DFT results

compound & symmetry & case & method & remark & surface energy γ [J/m2] & experiment \\
\hline
(100) Cu$_{2}$ThSi$_{2}$ surface & No. 129 & 6.1 Å thick film & PBEsol & - & 1.68 & - \\
(100) WGeSi surface & No. 107 & 4.9 Å thick film & PBE & - & 2.06 & - \\
InAl2P2As & Imm2 & (100) surface, 8.0 Å film & LDA & doubtful: it includes the strain energy of another functional's geometry & 0.90 & - \\
(001) gamma-TaNO surface & - & 6.4 Å thick film & rev-vdW-DF2 & doubtful: it includes the strain energy of another functional's geometry & 1.41 & - \\
zinc-blende GaAs & F-43m & (110) surface, 16.1 Å film & Tersoff (force field) & - & 0.92 & surface energy 0.86 J/m² (zinc-blende, (110) face) \\
(11$\bar{2}$0) PbTaS$_{2}$ surface & No. 194 & 8.4 Å thick film & PET-OMAD-S (machine-learned potential) & - & 1.10 & - \\
L10 TiGa & P4/mmm & (101) surface, 9.1 Å film & PBEsol & - & 1.76 & - \\
(110) LaSO surface & No. 64 & 5.4 Å thick film & PBEsol+D3(BJ) & doubtful: it includes the strain energy of another functional's geometry & 1.38 & - \\
(110) L10 NiCo surface & No. 123 & 8.6 Å thick film & EAM (force field) & - & 2.76 & - \\
(110) NiFe$_{2}$Ru surface & No. 123 & 8.4 Å thick film & SevenNet-0 (machine-learned potential) & - & 1.42 & - \\
(11$\bar{2}$0) NbTaN$_{2}$ surface & No. 187 & 8.8 Å thick film & LDA & doubtful: it includes the strain energy of another functional's geometry & 3.51 & - \\
(11$\bar{2}$0) rhombohedral perovskite CsGeBr$_{3}$ surface & - & 12.0 Å thick film & PBE+D3 & doubtful: it includes the strain energy of another functional's geometry & 0.18 & - \\